Computed values

spinel Y₂ZnS₄, neutral point defect V(S), 28-atom cell by LDA → theoretical largest energy gap near the Fermi level 0.736 eV, theoretical HOMO-LUMO energy gap ΔEHL 0.736 eV
FePtNi₂(110) surface [Imma], 8.5 Å film by PBEsol → N(E) within ~0.2 eV of EF 0.859 states/eV per atom, spin polarization around the Fermi energy -60.24 %, largest single-site spin moment (m_max) 3.015 μB
FePt [R-3m], (11-20) surface, 4.0 Å film by PBEsol → E_vac − EF 4.9 eV
L12 MnNi₃, neutral point defect Cᵢ, 32-atom cell by PBE (remark: doubtful) → N(E) within ~0.4 eV of EF 0.872 states/eV per atom, spin polarization around the Fermi energy 7.70 %
Na₆SbBi [P6̄m2] by PET-MAD-S 1.6+D3(BJ) (machine-learned potential) → average volume per atom 29 Å³ per atom
BaH₂ [Pnma], point defect Ca(Ba), 1 in 8 by r2SCAN+D3(BJ) → theoretical largest energy gap near the Fermi level 3.084 eV, theoretical HOMO-LUMO energy gap ΔEHL 3.084 eV
BiInSb₂Te₆ [Cm], 2D sheet, 2 layers by PBE+D3(BJ) (remark: doubtful) → VBM depth below vacuum 5.0 eV
rock-salt BaS [Fm-3m], neutral S vacancy, 32-atom cell by PBEsol (remark: doubtful: the moment doesn't fit the electron count, so bands are partly filled on this k-mesh) → total magnetic moment per cell 0.750 μB, largest single-site spin moment (m_max) 0.015 μB
Li2ZnCdP2 [P-4m2], Pb substituting for Li (4-fold site), 25% Pb by PBE → a-axis length 4.412 Å, unit-cell parameter c 6.318 Å, ⟨d⟩ from the doped site to its 4 NNs 2.794 Å, volumetric strain based on volume per atom 17.24 %
NaYS2 [R-3m], neutral Y vacancy, 28-atom cell, from the pure elements by SevenNet-l3i5 (machine-learned potential) → formation energy 9.0 eV
pyrite-type SiP₂(001) surface, 11.4 Å film by optB86b-vdW (remark: doubtful: it includes the strain energy of another functional's geometry) → surface formation energy 0.8 J m-2
SnSSe [P3̄m1], point defect Bi(Se), 1 in 8 by PBE+D3(BJ) (remark: doubtful) → ΔE_sub 1.2 eV
InGaPAs(112̄0) surface [P3m1], 4.1 Å film by r2SCAN+D3(BJ) (remark: doubtful: it includes the strain energy of another functional's geometry) → surface formation energy 0.6 J m-2
rock salt GaN(001) surface [Fm3̄m], 10.7 Å film by r2SCAN+D3(BJ) → electron affinity (EA) 4.7 eV; vs experiment: GaN (wurtzite, P63mc): electron affinity = 4.1 eV (298 K)
InGaP₂ [Amm2] by r2SCAN → enthalpy of formation -0.4 eV atom⁻¹
MgBiSbO₆ [P4₂nm] by PBEsol → bulk modulus K 151 GPa
cubic SrF₂(110) surface, 12.0 Å film by PBEsol (remark: doubtful: it includes the strain energy of another functional's geometry) → surface formation energy 0.6 J m-2; vs experiment: SrF2 (fluorite, Fm-3m): surface energy = 0.356 J/m² (controlled cleavage)
Pt2Si [P-62m], (10-10) surface, 22.5 Å film by r2SCAN+rVV10 → N(E) within ~0.2 eV of EF 0.214 states/eV per atom
NaLiAg₂Cl₄ [Pmm2] by WC (remark: doubtful: it includes the strain energy of another functional's geometry) → ΔH_mix relative to NaAgCl₂ (Pmmn) and LiAgCl₂ (Pmmn) 10.26 meV/atom
c-BN(110) surface, 6.4 Å film by HSE06@PBE → VBM depth below vacuum 7.5 eV
CrB-type CaSi(001) surface [Cmcm], 15.6 Å film by PBE → average nearest-neighbor distance 2.747 Å, slab thickness between the outermost nuclei 14.11 Å, minimum interatomic distance 2.390 Å
Ru2GaP [P21], (001) surface, 9.7 Å film by PBE → E_vac − EF 4.6 eV
InGaSSe [R3m], 2D sheet, 3 layers by HSE06@PBE → theoretical VBM–CBM gap 1.6 eV
AgIn [C2/m], (100) surface, 14.3 Å film by r2SCAN (remark: doubtful: the cells may differ in a second way, such as a distortion that only some of them made, so their differences needn't come from the stated change) → surface formation energy 0.6 J m-2